Computed values

Ca3Ni7Si2 (R-3m, rhombohedral) / LDA (remark: doubtful: it includes the strain energy of another functional's geometry) / ΔEf -0.41 eV atom⁻¹
(100)-oriented NTiV surface (P4/nmm, tetragonal), 4.5 Å thick / BEEF-vdW / specific surface energy 2.67 J m⁻²
AuGaNi2, (100) slab, around 9 Å in thickness, indices relative to the ordered structure's axes, outermost Ni exchanged for Pt / r2SCAN / vacuum work function 4.86 eV
(10-10)-oriented GaIn2Mg6 surface (P-62m, hexagonal), 20.8 Å thick / PET-OMat-S (machine-learned potential) / specific surface energy 0.57 J m⁻²